Q: What does PBEsol on HSE06 geometries give for the Mg–Hf complex ($\mathrm{Mg_{Al}}$–$\mathrm{Hf_{Al}}$) in theta-Al$_{2}$O$_{3}$ (charge -1, spin 1/2, on the Al site with 6 O at a mean 1.93 Å and the Al site with 6 O at a mean 1.93 Å, about C1 symmetry, nucleus: Al with 4 O at 1.75 to 1.79 Å, 3.0 Å from the atom with the most spin) (remark: the isotropic part lacks core polarization)?
A: The isotropic ²⁷Al HFCC is 35.9 MHz and the ²⁷Al dipolar hyperfine coupling b (A$_{∥}$ = a$_{iso}$ + 2b) is 5.99 MHz.

Q: What does r²SCAN on HSE06 geometries give for the S–Hf complex ($\mathrm{S_{N}}$–$\mathrm{Hf_{Al}}$) in 2H-AlN (charge +1, spin 1/2, about Cs symmetry, nucleus: Al with 3 N at 1.85 to 1.86 Å and 1 S at 2.21 Å, 3.75 Å from the atom with the most spin, mean of 2 alike) (remark: the isotropic part lacks core polarization)?
A: The isotropic ²⁷Al HFCC is 10.7 MHz and the ²⁷Al dipolar hyperfine coupling b (A$_{∥}$ = a$_{iso}$ + 2b) is 1.21 MHz.